Relaxed structures from a DFT study of CH3CH(CH3)NC(CH3)N adsorbed on Al/Ni-terminated NiAl(110) precovered with 12.8 Al per nm²

They can include metastable forms and reference structures, such as a clean host or a free molecule. Learned potentials proposed many of the starting structures, and made any amorphous part.

A slab (Al44C5H10N2Ni32), relaxed in rev-vdW-DF2 with the first 32 atoms held:
93
Lattice="9.9787 0 0 -3.3262 9.408 0 0 0 27.5" pbc="T T F"
Ni 0 0 6
Al 2.495 0 6
Ni 4.989 0 6
Al 7.484 0 6
Al -0.832 2.352 6
Ni 1.663 2.352 6
Al 4.158 2.352 6
Ni 6.652 2.352 6
Ni -1.663 4.704 6
Al 0.832 4.704 6
Ni 3.326 4.704 6
Al 5.821 4.704 6
Al -2.495 7.056 6
Ni 0 7.056 6
Al 2.495 7.056 6
Ni 4.989 7.056 6
Al 0.832 1.176 8.037
Ni 3.326 1.176 8.037
Al 5.821 1.176 8.037
Ni 8.316 1.176 8.037
Ni 0 3.528 8.037
Al 2.495 3.528 8.037
Ni 4.989 3.528 8.037
Al 7.484 3.528 8.037
Al -0.832 5.88 8.037
Ni 1.663 5.88 8.037
Al 4.158 5.88 8.037
Ni 6.653 5.88 8.037
Ni -1.663 8.232 8.037
Al 0.832 8.232 8.037
Ni 3.326 8.232 8.037
Al 5.821 8.232 8.037
Al 2.503 0.007 10.017
Al 7.49 0.014 10.035
Al 9.14 2.35 10.025
Al -2.492 7.052 10.023
Ni 1.665 2.366 10.07
Al 4.161 2.36 10.086
Ni 6.647 2.352 10.091
Al 0.843 4.721 10.087
Ni 3.324 4.7 10.09
Al 5.805 4.686 10.072
Ni 8.311 4.705 10.077
Al 2.481 7.032 10.082
Ni 0.002 7.062 10.074
Ni 4.987 7.056 10.069
Ni 1.661 9.402 10.093
Ni 6.655 9.394 10.052
Ni 8.282 1.241 12.028
Ni -0.037 3.47 12.044
Ni 6.68 5.902 12.039
Ni -1.642 8.246 11.967
Ni 3.357 8.275 12.009
Ni 3.267 1.114 12.082
Al 0.803 1.159 12.077
Al 5.786 1.179 12.143
Al 2.467 3.497 12.125
Al -0.793 5.852 12.107
Al 4.177 5.908 12.112
Al 5.832 8.258 12.139
Ni 4.975 3.523 12.166
Al 7.476 3.574 12.156
Ni 1.692 5.854 12.246
Al 0.861 8.213 12.151
Al -2.364 7.062 13.967
Al 2.417 0.021 14.142
Al 4.221 9.398 14.061
Al -0.765 2.249 14.16
Al 3.985 2.176 14.182
Al 0.574 4.49 14.177
Al 5.861 4.954 14.179
Al 2.765 7.265 14.167
Al 3.185 4.699 14.521
Al 6.558 2.405 14.607
Al 0.245 7.017 14.679
Al 6.617 9.279 15.172
N 6.568 6.297 15.325
C 6.235 6.824 16.504
N 6.413 8.136 16.737
H 5.378 4.959 17.115
H 7.972 0.729 17.469
H 0.518 1.202 17.605
C 5.665 5.917 17.566
H 4.003 8.555 17.95
H 4.792 6.355 18.069
C 6.184 8.72 18.072
C 4.772 9.306 18.181
C 0.596 0.378 18.337
H 6.431 5.71 18.331
H -1.718 9.362 18.263
H 6.302 7.928 18.83
H 7.919 0.286 19.195
H 0.466 0.812 19.339

A slab (Al44C5H10N2Ni32), relaxed in rev-vdW-DF2 with the first 32 atoms held:
93
Lattice="9.9787 0 0 -3.3262 9.408 0 0 0 27.5" pbc="T T F"
Ni 0 0 6
Al 2.495 0 6
Ni 4.989 0 6
Al 7.484 0 6
Al -0.832 2.352 6
Ni 1.663 2.352 6
Al 4.158 2.352 6
Ni 6.652 2.352 6
Ni -1.663 4.704 6
Al 0.832 4.704 6
Ni 3.326 4.704 6
Al 5.821 4.704 6
Al -2.495 7.056 6
Ni 0 7.056 6
Al 2.495 7.056 6
Ni 4.989 7.056 6
Al 0.832 1.176 8.037
Ni 3.326 1.176 8.037
Al 5.821 1.176 8.037
Ni 8.316 1.176 8.037
Ni 0 3.528 8.037
Al 2.495 3.528 8.037
Ni 4.989 3.528 8.037
Al 7.484 3.528 8.037
Al -0.832 5.88 8.037
Ni 1.663 5.88 8.037
Al 4.158 5.88 8.037
Ni 6.653 5.88 8.037
Ni -1.663 8.232 8.037
Al 0.832 8.232 8.037
Ni 3.326 8.232 8.037
Al 5.821 8.232 8.037
Ni 4.992 0.005 10.026
Ni -0.011 7.042 10.026
Al 2.477 0 10.064
Al 4.152 2.349 10.062
Ni 6.647 2.345 10.066
Al 9.134 2.345 10.058
Ni 1.651 2.367 10.084
Ni -1.653 4.721 10.075
Al 0.846 4.729 10.075
Ni 3.323 4.699 10.067
Al 5.816 4.689 10.058
Al 2.499 7.04 10.066
Al -2.478 7.079 10.074
Ni 5.004 7.051 10.083
Al 4.155 9.402 10.062
Ni 6.648 9.406 10.066
Ni -0.009 3.539 12.032
Ni 6.662 5.877 12.03
Al 0.821 8.217 11.967
Al 5.795 1.142 12.142
Al 0.819 1.199 12.108
Ni 3.327 1.163 12.096
Ni 8.26 1.171 12.067
Al 2.494 3.541 12.122
Ni 4.999 3.476 12.067
Al 7.49 3.539 12.119
Al 4.182 5.878 12.108
Ni 3.312 8.23 12.097
Al 5.831 8.239 12.12
Al -0.81 5.914 12.158
Ni 1.716 5.911 12.205
Ni -1.653 8.292 12.198
Al -0.785 2.385 14.1
Al 0.749 4.52 14.124
Al 5.834 4.759 14.1
Al 7.325 6.925 14.118
Al 3.974 2.366 14.165
Al 2.279 7.392 14.182
Al 4.235 9.242 14.165
Al -0.447 9.313 14.176
Al 6.609 2.293 14.625
Al 0.249 0.035 14.657
Al 3.271 4.946 14.652
N 0.713 8.061 15.189
Al -0.458 6.426 15.334
C 0.715 8.108 16.584
H 4.379 0.743 17.029
H 2.508 9.159 17.002
N 0 7.132 17.097
C 1.453 9.165 17.325
H -1.374 5.063 18.121
H -2.384 7.437 18.308
H 0.368 4.829 18.411
H 1.391 9.054 18.414
C -0.29 6.904 18.51
C -0.515 5.408 18.719
H -1.339 8.803 18.767
C -1.515 7.728 18.918
H 0.58 7.221 19.113
H -0.726 5.194 19.776
H -1.757 7.558 19.978

A slab (Al44C5H10N2Ni32), relaxed in rev-vdW-DF2 with the first 32 atoms held:
93
Lattice="9.9787 0 0 -3.3262 9.408 0 0 0 27.5" pbc="T T F"
Ni 0 0 6
Al 2.495 0 6
Ni 4.989 0 6
Al 7.484 0 6
Al -0.832 2.352 6
Ni 1.663 2.352 6
Al 4.158 2.352 6
Ni 6.652 2.352 6
Ni -1.663 4.704 6
Al 0.832 4.704 6
Ni 3.326 4.704 6
Al 5.821 4.704 6
Al -2.495 7.056 6
Ni 0 7.056 6
Al 2.495 7.056 6
Ni 4.989 7.056 6
Al 0.832 1.176 8.037
Ni 3.326 1.176 8.037
Al 5.821 1.176 8.037
Ni 8.316 1.176 8.037
Ni 0 3.528 8.037
Al 2.495 3.528 8.037
Ni 4.989 3.528 8.037
Al 7.484 3.528 8.037
Al -0.832 5.88 8.037
Ni 1.663 5.88 8.037
Al 4.158 5.88 8.037
Ni 6.653 5.88 8.037
Ni -1.663 8.232 8.037
Al 0.832 8.232 8.037
Ni 3.326 8.232 8.037
Al 5.821 8.232 8.037
Ni 4.993 0.005 10.026
Ni -0.01 7.041 10.026
Al 2.478 -0.001 10.065
Al 4.153 2.348 10.062
Ni 6.647 2.344 10.066
Al 9.135 2.344 10.058
Ni 1.653 2.365 10.083
Ni -1.651 4.72 10.075
Al 0.847 4.728 10.075
Ni 3.324 4.699 10.067
Al 5.817 4.689 10.058
Al 2.5 7.039 10.065
Ni 5.006 7.05 10.084
Al -2.477 7.078 10.074
Al 4.157 9.402 10.061
Ni 6.649 9.405 10.066
Ni -0.007 3.537 12.03
Ni 6.664 5.876 12.03
Al 0.823 8.216 11.966
Al 5.797 1.141 12.142
Al 0.821 1.198 12.108
Ni 3.329 1.161 12.096
Ni 8.262 1.17 12.066
Al 2.497 3.539 12.121
Ni 5.001 3.474 12.067
Al 7.492 3.538 12.119
Al 4.184 5.876 12.109
Ni 3.314 8.229 12.096
Al 5.833 8.238 12.12
Al -0.808 5.912 12.158
Ni 1.717 5.909 12.202
Ni -1.651 8.291 12.2
Al -0.784 2.382 14.1
Al 0.755 4.515 14.121
Al 5.837 4.758 14.1
Al 7.33 6.922 14.12
Al 3.976 2.365 14.165
Al 2.283 7.388 14.179
Al 4.237 9.241 14.165
Al -0.443 9.311 14.178
Al 6.611 2.291 14.625
Al 0.251 0.033 14.657
Al 3.275 4.945 14.654
N 0.717 8.058 15.187
Al -0.451 6.42 15.33
C 0.728 8.097 16.582
H 4.391 0.732 17.029
H 2.521 9.149 16.998
N 0.022 7.115 17.095
C 1.466 9.154 17.324
H -1.285 5 18.115
H -2.36 7.345 18.323
H 0.465 4.815 18.391
H 1.408 9.041 18.413
C -0.251 6.869 18.508
C -0.431 5.366 18.709
H -1.35 8.736 18.782
C -1.495 7.656 18.929
H 0.614 7.207 19.106
H -0.628 5.14 19.766
H -1.725 7.474 19.989

A slab (Al44C5H10N2Ni32), relaxed in rev-vdW-DF2 with the first 32 atoms held:
93
Lattice="9.9787 0 0 -3.3262 9.408 0 0 0 27.5" pbc="T T F"
Ni 0 0 6
Al 2.495 0 6
Ni 4.989 0 6
Al 7.484 0 6
Al -0.832 2.352 6
Ni 1.663 2.352 6
Al 4.158 2.352 6
Ni 6.652 2.352 6
Ni -1.663 4.704 6
Al 0.832 4.704 6
Ni 3.326 4.704 6
Al 5.821 4.704 6
Al -2.495 7.056 6
Ni 0 7.056 6
Al 2.495 7.056 6
Ni 4.989 7.056 6
Al 0.832 1.176 8.037
Ni 3.326 1.176 8.037
Al 5.821 1.176 8.037
Ni 8.316 1.176 8.037
Ni 0 3.528 8.037
Al 2.495 3.528 8.037
Ni 4.989 3.528 8.037
Al 7.484 3.528 8.037
Al -0.832 5.88 8.037
Ni 1.663 5.88 8.037
Al 4.158 5.88 8.037
Ni 6.653 5.88 8.037
Ni -1.663 8.232 8.037
Al 0.832 8.232 8.037
Ni 3.326 8.232 8.037
Al 5.821 8.232 8.037
Al 7.479 0.001 10.023
Al -0.828 2.362 10.017
Al -2.484 7.067 10.035
Al -0.831 9.401 10.025
Ni 1.676 2.359 10.07
Al 4.17 2.369 10.087
Ni 6.657 2.356 10.073
Al 0.837 4.71 10.086
Ni 3.323 4.701 10.09
Al 5.803 4.683 10.082
Ni 8.31 4.701 10.093
Al 2.483 7.035 10.072
Ni 0.001 7.051 10.091
Ni 4.99 7.054 10.068
Ni 1.665 9.404 10.077
Ni 6.637 9.406 10.052
Ni 3.283 1.123 12.044
Ni 8.321 1.201 11.967
Ni 6.682 5.924 12.009
Ni -1.592 8.223 12.028
Ni 3.336 8.266 12.039
Al 0.825 1.144 12.077
Al 5.781 1.204 12.107
Ni -0.04 3.453 12.082
Al 2.474 3.492 12.125
Al -0.818 5.849 12.143
Al 4.177 5.908 12.112
Al 5.84 8.252 12.139
Ni 4.955 3.548 12.246
Al 7.456 3.55 12.151
Ni 1.662 5.866 12.166
Al 0.877 8.241 12.157
Al 7.445 0.127 13.966
Al -0.787 2.287 14.141
Al 7.451 7.113 14.063
Al 2.374 0.03 14.16
Al 4.041 2.039 14.177
Al 0.722 4.483 14.182
Al 5.927 5.029 14.168
Al 2.716 7.177 14.179
Al 3.367 4.571 14.521
Al 0.08 6.985 14.607
Al 6.533 2.571 14.679
Al 6.541 9.333 15.173
N 3.746 8.293 15.324
C 4.353 8.159 16.505
N 5.528 8.767 16.738
H 2.876 6.734 17.118
H -1.968 7.8 17.483
H 0.931 0.929 17.611
C 3.687 7.319 17.567
H 6.745 6.655 17.968
H 4.391 6.638 18.065
C 6.149 8.759 18.076
C 7.185 7.637 18.194
C 0.127 0.72 18.338
H 9.358 1.522 18.256
H 3.243 7.971 18.337
H 5.362 8.599 18.831
H -2.37 7.608 19.21
H 0.574 0.753 19.343

A slab (Al44C5H10N2Ni32), relaxed in rev-vdW-DF2 with the first 32 atoms held:
93
Lattice="9.9787 0 0 -3.3262 9.408 0 0 0 27.5" pbc="T T F"
Ni 0 0 6
Al 2.495 0 6
Ni 4.989 0 6
Al 7.484 0 6
Al -0.832 2.352 6
Ni 1.663 2.352 6
Al 4.158 2.352 6
Ni 6.652 2.352 6
Ni -1.663 4.704 6
Al 0.832 4.704 6
Ni 3.326 4.704 6
Al 5.821 4.704 6
Al -2.495 7.056 6
Ni 0 7.056 6
Al 2.495 7.056 6
Ni 4.989 7.056 6
Al 0.832 1.176 8.037
Ni 3.326 1.176 8.037
Al 5.821 1.176 8.037
Ni 8.316 1.176 8.037
Ni 0 3.528 8.037
Al 2.495 3.528 8.037
Ni 4.989 3.528 8.037
Al 7.484 3.528 8.037
Al -0.832 5.88 8.037
Ni 1.663 5.88 8.037
Al 4.158 5.88 8.037
Ni 6.653 5.88 8.037
Ni -1.663 8.232 8.037
Al 0.832 8.232 8.037
Ni 3.326 8.232 8.037
Al 5.821 8.232 8.037
Al 7.494 0.01 10.036
Al 9.148 2.343 10.026
Al 4.154 2.354 10.023
Ni 6.638 2.35 10.049
Al 5.826 4.715 10.018
Ni 1.666 2.348 10.076
Ni -1.649 4.71 10.069
Al 0.845 4.721 10.085
Ni 3.333 4.708 10.075
Al 2.478 7.036 10.083
Al -2.489 7.061 10.086
Ni -0.002 7.052 10.09
Ni 4.984 7.053 10.096
Al -0.844 9.386 10.07
Ni 1.664 9.405 10.068
Ni 6.652 9.402 10.093
Ni 3.337 1.207 12.036
Ni 8.386 1.163 12.032
Ni -0.041 3.475 12.04
Ni 4.998 3.554 11.969
Ni 3.357 8.277 12.015
Al 5.842 1.195 12.133
Al 7.478 3.495 12.072
Al 2.457 3.555 12.107
Al -0.852 5.843 12.125
Ni 6.614 5.805 12.086
Al 5.835 8.201 12.147
Al 0.852 8.26 12.114
Al 0.877 1.185 12.156
Ni 1.628 5.898 12.243
Al 4.131 5.901 12.153
Ni -1.662 8.216 12.162
Al 4.124 2.473 13.96
Al 7.444 0.061 14.072
Al 5.878 4.63 14.146
Al 2.708 0.119 14.175
Al 9.018 2.389 14.151
Al 0.718 4.389 14.176
Al 7.375 6.841 14.184
Al 2.602 7.373 14.168
Al 0.042 6.921 14.523
Al -3.252 9.346 14.61
Al 3.213 4.916 14.678
Al 6.531 2.265 15.197
N 3.741 1.236 15.32
C 4.319 1.125 16.515
N 5.499 1.724 16.757
H -0.583 9.23 17.152
H 8.004 2.554 17.537
C 3.638 0.294 17.575
H 7.871 0.783 17.713
H 0.98 8.917 17.963
C 7.542 1.746 18.132
C 6.018 1.861 18.129
H 5.954 4.033 18.115
H 3.325 0.922 18.424
C 5.557 3.2 18.716
H 4.46 3.276 18.713
H 5.62 1.043 18.752
H 7.928 1.833 19.157
H 5.913 3.317 19.751
